First-principles data

According to r2SCAN on HSE06 geometries, the S-vacancy pair (SN–VN) in 2H-AlN (charge -1, spin 1/2, about C1 symmetry, nucleus: Al with 3 N at 1.93 to 1.95 Å, 2.91 Å from the atom with the most spin) has a quadrupole coupling constant C$_Q$(²⁷Al) of -5.26 MHz and a ∫(ρ↑ − ρ↓) dV over the atom's Voronoi cell of 0.149 electrons.